We ran r²SCAN with HSE06 band edges on the platinum interstitial in rutile GeO2 (P42/mnm) (Δμi = 0 for all elements, relative to the elemental phases) (remark: a lower state may be missing; not checked against measurements) and found that its formation energy ΔEf with the Fermi level at the center of the bandgap is 6.63 eV and its stable charge state q at midgap EF is 2 e. When TS3 (aq.) of Si-Ge hydrolysis in cluster Si(OH)3-GeH3 modelling SiGe under acid, H3O⁺ (3 further explicit waters, etchant at 1 mol/L, associative path; at this point: 3 H transfers) is calculated with ωB97M-V/SMD//B3LYP-D4, the IAO partial charge of the central Si is 1.98 e and the charge of the departing Ge atom in the intrinsic atomic orbital basis is -0.16 e. When the reaction Zr(tfac)2* + 2 F* → Zr vacancy + ZrF2(tfac)2(g) (tfac = trifluoroacetylacetonate) at a top Zr atom (originally bonded to 6 F; already out on the surface, 6.4 Å from its lattice site) on fluorinated monoclinic ZrO2(-111), with 18.0 F per nm² (in a rebuilt form of the surface, 1.33 nm² cell) is calculated with HSE06-D3(BJ)//r²SCAN+rVV10 (remark: not checked against measurements; crowded by its periodic images; the surface has many rebuilt forms, and lower ones may exist; the surface is metastable, as it has a lower form), the E_des of the etch product is 3.68 eV. When an O atom (neighbours Zn at 1.90 Å (which has 3 O), Zn at 1.92 Å (4 O), Zn at 2.01 Å (4 O), Zn at 2.04 Å (4 O); 2.4 Å from the defect) at an O vacancy (charge +2; the missing O was bonded to 4 Zn; nearest metals Zn at 1.9 Å, Zn at 2.3 Å, Zn at 2.3 Å, Zn at 2.6 Å and Zn at 3.1 Å) in indium zinc oxide (amorphous, 1 In per 5 Zn) (1 eV line broadening, absolute energy scale set by the measured peak of ZnO) is calculated with r²SCAN with a full core hole (remark: not checked against measurements; a learned potential made the glass), the oxygen K-edge photoabsorption cross section at peak 1 of 3 is 0.93 Mb, the absolute height of the 2nd of 3 peaks in the oxygen K-edge absorption spectrum is 0.75 Mb and the O K-edge XANES intensity at the top of peak 3 of 3 (as a cross section) is 0.56 Mb.